{"formula": "cubic PbSn", "sg": "F-43m", "case": "neutral Sn vacancy, 32-atom simulation cell, Pb-rich chemical potentials", "xc": "PBE", "formation enthalpy [eV]": 1.23}
{"formula": "trigonal HfTh3Pd12", "sg": "P-3m1", "case": "neutral H interstitial defect, vs. pure elements, 32 atoms/cell", "xc": "PET-OMat-S (machine-learned potential)", "formation enthalpy [eV]": 0.48}
{"formula": "NaLiNb2O6", "sg": "R3", "case": "neutral Li-on-Nb antisite (site 2 of 2), 40-atom cell, from the pure elements", "xc": "SevenNet-l3i5+D3(BJ) (machine-learned potential)", "formation enthalpy [eV]": 10.85}
{"formula": "orthorhombic RuPtO4", "sg": "Cmmm", "case": "neutral O vacancy (next to 1 Pt and 2 Ru), vs. pure elements, 24 atoms/cell", "xc": "PBE", "remark": "doubtful: it includes the strain energy of another functional's geometry", "formation enthalpy [eV]": 2.32}
{"formula": "trigonal ordered LiCl0.5Br0.5", "sg": "P3m1", "case": "neutral interstitial Li, vs. pure elements, 36 atoms/cell", "xc": "r2SCAN", "remark": "doubtful: it includes the strain energy of another functional's geometry", "formation enthalpy [eV]": 2.24}
{"formula": "tetragonal Y2O2Te", "sg": "I4/mmm", "case": "neutral O vacancy, vs. pure elements, 25 atoms/cell", "xc": "PBEsol", "formation enthalpy [eV]": 6.44}
{"formula": "monoclinic ordered Hf0.5Zr0.5O2", "sg": "Pc", "case": "neutral antisite Zr on the Hf sublattice, vs. pure elements, 24 atoms/cell", "xc": "LDA", "remark": "doubtful: it includes the strain energy of another functional's geometry", "formation enthalpy [eV]": 0.33}
{"formula": "GaAlSb2", "sg": "Pm", "case": "neutral Li interstitial, 24-atom cell, from the pure elements", "xc": "PBE", "remark": "doubtful: it includes the strain energy of another functional's geometry", "formation enthalpy [eV]": 0.12}